{"formula": "surface-hydroxylated m-HfO2(-111) (2.3 OH_t and 2.3 OH_br per nm²)", "case": "surface Hf atom (bonded to 6 O, and to N of the adsorbate; 1.8 Å below the adsorbate-free surface's top heavy atom; one of 2 alike) beside reacted Sn(NMe2)4 (turned into C8H25N4Sn (with H from the slab, on Hf and O)), at a coverage of 0.76/nm²", "xc": "PBEsol ΔSCF on r2SCAN+rVV10 geometries", "remark": "its lab check passed, but had no case like this; other products may be lower; less sure for a transition metal in a compound", "ΔBE(Hf 4f7/2) vs. the substrate peak [eV]": 0.12}
{"formula": "amorphous SiO2 with 4.1 Si-CH3 groups/nm²", "case": "Hf atom (in Cl3Hf; bonded to 3 Cl, and to O of the surface) of reacted HfCl4 (split into Cl3Hf (on O) and Cl (on Si)), at a coverage of 0.69/nm²", "xc": "r2SCAN ΔSCF on r2SCAN+rVV10 geometries", "remark": "not checked against measurements; one small patch, and a learned potential made the glass; other products may be lower; less sure for a transition metal in a compound", "Hf 4f7/2 binding energy shift relative to Hf bonded to 4 Cl in gas-phase HfCl4 [eV]": -1.51, "initial-state contribution to the hafnium 4f7/2 chemical shift from hafnium with 4 bonded chlorine neighbours in HfCl4 vapour [eV]": -0.95, "final-state term of ΔBE(Hf 4f7/2) vs. gas-phase HfCl4 (reference Hf bonded to 4 Cl) [eV]": -0.56}